{"compound": "BaMgAs2O7", "space_group": "No. 14", "system": "gap: G0W0", "method": "the Bethe-Salpeter equation (on r2SCAN's bands, from G0W0's gap)", "theoretical lowest dipole-allowed excitonic transition energy (using the G_0W_0 gap) [eV]": 6.04}
{"compound": "PdTe (palladium monotelluride)", "space_group": "No. 194", "method": "DFT (PBEsol)", "net magnetization [Bohr magnetons per atom]": 0.00}
{"compound": "YNi2SiP", "space_group": "No. 107", "method": "r2SCAN meta-GGA", "net magnetization [Bohr magnetons per atom]": 0.00}
{"compound": "K3Be2F7", "space_group": "No. 18", "system": "spin-restricted", "method": "r2SCAN+rVV10", "average volume per atom [Å³/atom]": 14.7}
{"compound": "Y3Cu2Si4", "space_group": "P-62m", "method": "r2SCAN meta-GGA", "solar-weighted absorptance of a planar surface [%]": 50, "localized surface plasmon resonance quality factor −ε1/ε2 at 633 nm": 0.00, "spectral reflectance at 633 nm [%]": 50, "visible light transmittance of a film 10 nm thick [%]": 28, "variation of reflectance R with polarisation at 633 nm [points]": 4, "second-highest principal plasma energy divided by the highest": 0.97}
{"compound": "LiGaSi2N4", "space_group": "No. 7", "method": "r2SCAN meta-GGA", "clamped-ion permittivity ε∞ computed with the r2SCAN functional": 4.37}
{"compound": "Pt3Bi4Te2", "space_group": "P31m", "method": "r2SCAN, for the best-conducting or the mean polarisation", "energy of the lowest-lying plasmon mode for the most conducting or the mean polarization [eV]": 17.66}
{"compound": "Li2CaSi", "space_group": "Fm-3m", "method": "r2SCAN meta-GGA", "theoretical band gap Eg [eV]": 0.08}
{"compound": "Li8SnO6", "space_group": "R-3", "method": "r2SCAN meta-GGA", "crystal density [g/cc]": 3.45, "formation energy with respect to competing phases [meV/atom]": -18, "crystal binding energy relative to isolated atoms [eV per atom]": 4.23}
{"compound": "Ra3Pd2AgHg3", "space_group": "No. 189", "method": "r2SCAN meta-GGA", "formation energy per atom [eV per atom]": -0.45}
{"compound": "CuGaCl4", "space_group": "P-42c", "method": "the Bethe-Salpeter equation (on r2SCAN's bands)", "BSE binding energy of the lowest singlet exciton [eV]": 0.755, "energy separation from S1 to the first bright excitonic state [meV]": 0.000, "total oscillator strength of the lowest bright exciton [per nm³]": 0.31, "first bright exciton's oscillator strength in its most strongly absorbed polarisation [per nm³]": 0.9, "energy of the lowest singlet exciton relative to the lowest triplet [meV]": 101.6}
{"compound": "Cs2ZrSeCl4", "space_group": "No. 63", "method": "r2SCAN meta-GGA", "average volume per atom [Å³/atom]": 37.3}